Simulation summary

Si dangling bond backed by two Si and one Ge near the interface of the HfO2/SiO2 stack on Si0.5Ge0.5(001) strained to Si, 0.6 Å into the Si0.5Ge0.5 from interface 4, the lower (001) face of Si0.5Ge0.5 against SiO2, total charge +1, reaction: Si-H + H on an anion → bare Si + H2 | r2SCAN (remark: one path at one site in one model; the same calculation in HSE06 missed its lab check) | transition-state energy relative to an isolated neutral dangling bond, gas-phase H2 and a hole at the valence-band maximum of Si0.5Ge0.5 1.18 eV